According to r²SCAN, a Si dangling bond (backed by two O and one Si) with added Br near the interface of SiO2 on Si(110) (1.4 Å deep in a-SiO<sub>2</sub>, measured from interface 1) (remark: one site in one model; shallow levels aren't counted; a lower structure may be missing) has a charge state of lowest formation energy over the whole Si band gap of 0.00 e.